Calculated properties

compound	space group	case	functional	remark	formation energy per atom [eV/atom]	experimental value
Li2InAlSeS3	Cm	-	hybrid DFT (HSE06)	-	-1.21	-
MgScAlO4	Imma	-	DFT (LDA)	doubtful: it includes the strain energy of another functional's geometry	-3.54	-
InAlB2Sb4	Pmm2	-	r²SCAN+SOC	-	0.27	-
SnTe2	I4/mmm	-	rev-vdW-DF2	-	-0.13	-
La2Ag3Zn	Cm	-	DFT (LDA)	doubtful: it includes the strain energy of another functional's geometry	-0.31	-
FeAu5	Cmmm	-	DFT (LDA)	doubtful: it includes the strain energy of another functional's geometry	0.16	-
SrMgZn3	I-4m2	-	AM05+SOC	doubtful: it includes the strain energy of another functional's geometry	-0.14	-
HgCd5S3Se3	P3m1	-	r²SCAN+D3(BJ)	-	-0.67	-
SbAsP2	Cm	-	HSE06+D3(BJ)	doubtful: it relaxed to a cell whose proportions differ from the given one's by over 8%	0.16	-
GaScInN3	Imm2	-	DFT (LDA)	doubtful: it includes the strain energy of another functional's geometry	-0.82	-
HfCu2Al	P63/mmc	-	r²SCAN+D3(BJ)-ATM	-	-0.36	-
Na2GeBr4	Cmmm	-	DFT (LDA)	-	-1.40	-
Sr3CoO6	C2/m	-	DFT (LDA)	doubtful: it includes the strain energy of another functional's geometry	-2.38	-
Lu2TeSeH2	P-6m2	1/1 SL	PET-OMat-S (machine-learned potential)	-	-1.21	-
Na2LaBiTe3S	Pm	-	PET-OMat-S (machine-learned potential)	-	-1.05	-
SrCuPdGa2	I-4m2	-	DFT (LDA)	-	-0.51	-
CaS2	I4/mcm	-	rMS-RPBEl	-	-1.31	-
TiWNiAl	F-43m	-	RPA@r²SCAN	-	-0.02	-
Ag2CuRu	I-4m2	-	PET-OMat-S (machine-learned potential)	-	0.51	-
SnCdSe2	P63mc	-	DFT (LDA)	-	-0.37	-
BeCdZn2Te4	R3m	-	MACE-MPA-0 (machine-learned potential)	-	-0.41	-
CoAl2Si	P63/mmc	-	WC	-	-0.33	-
MgGa2	P-62m	-	DFT (PBEsol)	-	-0.06	MgGa2 (phase not stated): formation enthalpy = -27.72 kJ/mol (derived from measured fusion and liquid mixing enthalpies, fusion and mixing calorimetry)
Ta4CP	C2/m	-	DFT (PBEsol)	-	-0.44	-
LiYSe2	I41/amd	-	hybrid DFT (HSE06)	-	-1.91	-
HfReSi	P-62m	-	BEEF-vdW	-	-0.78	-
P3Cl	Cmc21	-	rVV10	doubtful	0.01	-
Cs2AuCl	Cmcm	-	r²SCAN+rVV10	-	-1.30	-
Ba4N2FCl	R-3m	-	DFT (PBEsol)	-	-1.62	-
SiWCN	P3m1	-	DFT (LDA)	doubtful: it includes the strain energy of another functional's geometry	-0.32	-
Fr4ClBr3	Pm-3m	-	hybrid DFT (HSE06)	-	-1.91	-
Ir2PdGa	P4/mmm	-	RPA@r²SCAN	doubtful: it includes the strain energy of another functional's geometry	-0.10	-